With HISS, we obtain for the V_Si–P_Si complex in α-quartz silica (total spin moment of 1 μB in the 0 charge state and 0 μB in the -1 charge state, with a metastable structure in the 0 charge state) (remark: such values missed their lab check) an emission FWHM at 0 K for electron capture in charge state 0 of 0.86 eV. With DD-r²SCAN, we obtain for interstitial C next to interstitial O in 4H-SiC (space group P63mc) (net spin 0 μB at charge +2 and 1 μB at charge +1) (remark: such values missed their lab check) an emission FWHM at 0 K for electron capture in charge state +2 of 0.45 eV and a FWHM at 0 K of the luminescence from hole capture by a centre of charge +1 of 0.45 eV. With r2SCAN, we obtain for the Os_Cd defect in cadmium telluride (spin magnetic moments of 2 and 3 μB in charge states 0 and -1, respectively) (remark: the spin is unsure; such values missed their lab check) a FWHM at 0 K of the luminescence from hole capture by a centre of charge -1 of 0.10 eV. Calculations on the Ni_B defect in cubic boron arsenide (spin magnetic moments of 3 and 2 μB in charge states 0 and -1, respectively) with HISS (remark: such values missed their lab check) yield an emission FWHM at 0 K for electron capture in charge state 0 of 0.13 eV and a FWHM at 0 K of the luminescence from hole capture by a centre of charge -1 of 0.12 eV. Calculations on the Hg_Ti defect in tetragonal strontium titanate (total spin moment of 0 μB in the 0 charge state and 1 μB in the -1 charge state, with a metastable structure in the 0 charge state) with HSE06 (remark: one charge is never the lowest (negative U); depends on the cell's size; may include a distortion of the host itself; such values missed their lab check) yield an emission FWHM at 0 K for electron capture in charge state 0 of 0.61 eV. With r2SCAN, we obtain for the As_O defect in zinc oxide (spin magnetic moments of 1 and 0 μB in charge states 0 and -1, respectively) (remark: such values missed their lab check) a FWHM at 0 K of the luminescence from hole capture by a centre of charge -1 of 0.34 eV. Calculations on the Te_O defect in bixbyite indium oxide (spin magnetic moments of 0 and 1 μB in charge states +4 and +3, respectively) with HSE06 (remark: it has rearranged away from the named sites; one charge is never the lowest (negative U); the host also self-traps holes; such values missed their lab check) yield a FWHM at 0 K of the luminescence from hole capture by a centre of charge +3 of 0.42 eV. Calculations on the Ta_i defect in alpha-alumina (space group R-3c) (total spin moment of 0 μB in the +3 charge state and 1 μB in the +2 charge state, with a metastable structure in the +2 charge state) with DD-r²SCAN (remark: one charge is never the lowest (negative U); it has rearranged away from the named sites; such values missed their lab check) yield an emission FWHM at 0 K for electron capture in charge state +3 of 0.69 eV and a FWHM at 0 K of the luminescence from hole capture by a centre of charge +2 of 0.71 eV. With DD-r²SCAN, we obtain for the S_O defect in rutile tin dioxide (space group P42/mnm) (spin magnetic moments of 1 and 0 μB in charge states +5 and +4, respectively) (remark: one charge is never the lowest (negative U); the same atoms are lower as another defect; it has rearranged away from the named sites; an unsure charge correction; such values missed their lab check) an emission FWHM at 0 K for electron capture in charge state +5 of 0.44 eV. With HISS, we obtain for Ga on Si's site next to interstitial Cr in diamond cubic Si (space group Fd-3m) (net spin 4 μB at charge +1 and 5 μB at charge 0) (remark: such values missed their lab check) an emission FWHM at 0 K for electron capture in charge state +1 of 0.10 eV. With HISS, we obtain for the Fe_Ti defect in anatase (titanium dioxide) (spin magnetic moments of 4 and 3 μB in charge states +2 and +1, respectively) (remark: the same atoms are lower as another defect; the spin is unsure; a lower electronic state was found; such values missed their lab check) an emission FWHM at 0 K for electron capture in charge state +2 of 0.60 eV. Calculations on Cd on Ga's site next to a vacancy of Ga in wurtzite GaN (space group P63mc) (net spin 3 μB at charge -1 and 2 μB at charge -2) with DD-r²SCAN (remark: the spin is unsure; the pair isn't bound at some charges; such values missed their lab check) yield an emission FWHM at 0 K for electron capture in charge state -1 of 0.38 eV and a FWHM at 0 K of the luminescence from hole capture by a centre of charge -2 of 0.35 eV. Calculations on the C_i defect in monoclinic zirconia (total spin moment of 1 μB in the -3 charge state and 0 μB in the -4 charge state, with a metastable structure in the -4 charge state) with DD-r²SCAN (remark: one charge is never the lowest (negative U); the same atoms are lower as another defect; the host also self-traps holes; such values missed their lab check) yield a FWHM at 0 K of the luminescence from hole capture by a centre of charge -4 of 0.46 eV. With HISS, we obtain for the V_O–W_Hf complex in monoclinic hafnium oxide (at the O site with 4 Hf neighbors (average distance 2.20 Å), spin moment 1 μB in the +1 charge state and 2 μB in the 0 charge state) (remark: such values missed their lab check) an emission FWHM at 0 K for electron capture in charge state +1 of 0.50 eV. Calculations on the H_i–Ta_Hf complex in ordered Hf0.5Zr0.5O2 (space group Pc) (total spin moment of 1 μB in the -1 charge state and 0 μB in the -2 charge state, with a metastable structure in the -2 charge state) with HSE06 (remark: a lower electronic state was found; the host also self-traps holes; such values missed their lab check) yield a FWHM at 0 K of the luminescence from hole capture by a centre of charge -2 of 0.49 eV. With HSE06, we obtain for the V_N–Si_Al complex in aluminum nitride (spin magnetic moments of 0 and 1 μB in charge states 0 and -1, respectively) (remark: such values missed their lab check) a FWHM at 0 K of the luminescence from hole capture by a centre of charge -1 of 0.53 eV. With HISS, we obtain for the Mg_Ge defect in alpha-quartz germanium dioxide (total spin moment of 4 μB in the +2 charge state and 3 μB in the +1 charge state, with a metastable structure in the +1 charge state) (remark: it has rearranged away from the named sites; the same atoms are lower as another defect; the spin is unsure; such values missed their lab check) an emission FWHM at 0 K for electron capture in charge state +2 of 0.57 eV. With HSE06, we obtain for the C_O defect in A-type lanthanum oxide (total spin moment of 0 μB in the +4 charge state and 1 μB in the +3 charge state, with a metastable structure in the +3 charge state) (remark: it has rearranged away from the named sites; one charge is never the lowest (negative U); an unsure charge correction; such values missed their lab check) an emission FWHM at 0 K for electron capture in charge state +4 of 0.43 eV. Calculations on the Sb_Y defect in cubic yttrium oxide (space group Ia-3) (at the Y site with 6 O neighbors (average distance 2.28 Å), spin moment 1 μB in the +1 charge state and 0 μB in the 0 charge state) with HSE06 (remark: one charge is never the lowest (negative U); such values missed their lab check) yield an emission FWHM at 0 K for electron capture in charge state +1 of 0.57 eV. With HSE06, we obtain for the Zr_Ga defect in gallium phosphide (spin magnetic moments of 1 and 2 μB in charge states 0 and -1, respectively) (remark: such values missed their lab check) an emission FWHM at 0 K for electron capture in charge state 0 of 0.11 eV and a FWHM at 0 K of the luminescence from hole capture by a centre of charge -1 of 0.11 eV. Calculations on the H_i defect in zinc-blende ZnS (spin magnetic moments of 1 and 0 μB in charge states 0 and -1, respectively) with r2SCAN (remark: one charge is never the lowest (negative U); such values missed their lab check) yield an emission FWHM at 0 K for electron capture in charge state 0 of 0.25 eV and a FWHM at 0 K of the luminescence from hole capture by a centre of charge -1 of 0.22 eV. With HSE06, we obtain for the V_N–O_N complex in beta-silicon nitride (space group P63/m) (3-fold Si-coordinated N site (mean distance 1.73 Å) and 3-fold Si-coordinated N site (mean distance 1.74 Å), total magnetic moment 0 μB for q = +2 and 1 μB for q = +1, metastable configuration for q = +1) (remark: one charge is never the lowest (negative U); the pair isn't bound at some charges; such values missed their lab check) an emission FWHM at 0 K for electron capture in charge state +2 of 0.55 eV and a FWHM at 0 K of the luminescence from hole capture by a centre of charge +1 of 0.55 eV. Calculations on the V_Be defect in wurtzite beryllium oxide (space group P63mc) (spin magnetic moments of 1 and 0 μB in charge states -1 and -2, respectively) with HSE06 (remark: such values missed their lab check) yield an emission FWHM at 0 K for electron capture in charge state -1 of 0.93 eV. With HISS, we obtain for the Ti_B defect in cubic boron nitride (spin magnetic moments of 0 and 1 μB in charge states +1 and 0, respectively) (remark: such values missed their lab check) an emission FWHM at 0 K for electron capture in charge state +1 of 0.65 eV and a FWHM at 0 K of the luminescence from hole capture by a centre of charge 0 of 0.62 eV. Calculations on the Pd_Mg defect in magnesium oxide (spin magnetic moments of 0 and 1 μB in charge states +2 and +1, respectively) with DD-r²SCAN (remark: such values missed their lab check) yield a FWHM at 0 K of the luminescence from hole capture by a centre of charge +1 of 0.74 eV. With DD-r²SCAN, we obtain for the Au_Si defect in zinc-blende Si0.5Ge0.5 (chemically ordered alloy, total spin moment of 0 μ_B in the -1 charge state and 1 μ_B in the -2 charge state) (remark: the spin is unsure; the same atoms are lower as another defect; such values missed their lab check) a FWHM at 0 K of the luminescence from hole capture by a centre of charge -2 of 0.09 eV. With HISS, we obtain for the H_i–Ti_Ga complex in monoclinic gallium oxide (Ga site with 6 O ligands, mean bond length 2.00 Å, net spin moment 0 μB when the charge is +2 and 1 μB when it is +1, metastable geometry at charge +1) (remark: the pair isn't bound at some charges; the host also self-traps holes; such values missed their lab check) a FWHM at 0 K of the luminescence from hole capture by a centre of charge +1 of 0.61 eV. Calculations on the C_Ge–C_Ge complex in germanium (total spin moment of 0 μB in the -2 charge state and 1 μB in the -3 charge state, with a metastable structure in the -2 charge state) with DD-r²SCAN (remark: a lower electronic state was found; the pair isn't bound at some charges; such values missed their lab check) yield a FWHM at 0 K of the luminescence from hole capture by a centre of charge -3 of 0.09 eV. Calculations on a vacancy of Zn in zinc-blende ZnSe (space group F-43m) (net spin 1 μB at charge -1 and 0 μB at charge -2) with r2SCAN (remark: such values missed their lab check) yield an emission FWHM at 0 K for electron capture in charge state -1 of 0.13 eV and a FWHM at 0 K of the luminescence from hole capture by a centre of charge -2 of 0.11 eV. With DD-r²SCAN, we obtain for N on O's site next to Zn on Ga's site in InGaZnO4 (space group P2/m) (with its cations ordered, on the O site with 2 Ga + 2 Zn neighbours at a mean 1.99 Å, net spin 2 μB at charge +2 and 1 μB at charge +1, in a metastable form at charge +2) (remark: one charge is never the lowest (negative U); such values missed their lab check) an emission FWHM at 0 K for electron capture in charge state +2 of 0.49 eV. Calculations on the Cu_Al defect in rhombohedral lanthanum aluminate (space group R-3c) (spin magnetic moments of 0 and 1 μB in charge states +2 and +1, respectively) with HSE06 (remark: the spin is unsure; a lower electronic state was found; such values missed their lab check) yield an emission FWHM at 0 K for electron capture in charge state +2 of 0.51 eV. Calculations on the Ti_In defect in indium phosphide (spin magnetic moments of 0 and 1 μB in charge states +1 and 0, respectively) with DD-r²SCAN (remark: such values missed their lab check) yield an emission FWHM at 0 K for electron capture in charge state +1 of 0.16 eV and a FWHM at 0 K of the luminescence from hole capture by a centre of charge 0 of 0.17 eV.